DFT results

monoclinic BaPdF₅ [C2/c, no. 15] | r2SCAN shifted to the HSE06 gap | refractive index n at 589 nm for polarisation normal to (100): 1.72 | n (E ∥ b, λ = 589 nm): 1.76 | refractive index nc at 589 nm: 3.04
triclinic LiCl₂ [P-1, no. 2] | r2SCAN+rVV10 shifted to the HSE06 gap | index of refraction at 589 nm along a principal axis tilted 37° from a: 1.61 | 589 nm refractive index for polarization 40° off the c-axis: 1.63 | refractive index n at 45° from [010] (λ = 589 nm): 2.32
rhombohedral AuInO₂ [R-3m, no. 166] | r2SCAN shifted to the HSE06 gap | n⊥c (λ = 589 nm): 2.48 | refractive index nc at 589 nm: 2.23
Ba3Sb4Se9 [P21/c] | r2SCAN+rVV10 shifted to the HSE06 gap | 589 nm refractive index for polarization 8° off the c-axis: 3.49 | n (E ∥ b, λ = 589 nm): 4.02 | index of refraction at 589 nm approximately perpendicular to the bc-plane: 4.82
trigonal Pa(SO₄)₂Cl [P-3m1, no. 164] | r2SCAN shifted to the HSE06 gap | n⊥c (λ = 589 nm): 1.99 | refractive index nc at 589 nm: 2.12
hexagonal CsRbAuH₃ [P6₃/mmc, no. 194] | r2SCAN shifted to the HSE06 gap | n⊥c (λ = 589 nm): 2.00 | refractive index nc at 589 nm: 1.87
CeHTe [P63/mmc] | r2SCAN shifted to the HSE06 gap | n⊥c (λ = 589 nm): 2.79 | refractive index nc at 589 nm: 2.84
monoclinic C₁₂H₉ClN₄Pt [C2/c, no. 15] | r2SCAN+rVV10 shifted to the HSE06 gap | 589 nm refractive index for polarization 30° off the c-axis: 1.63 | n (E ∥ b, λ = 589 nm): 2.21 | index of refraction at 589 nm along a principal axis tilted 20° from a: 2.27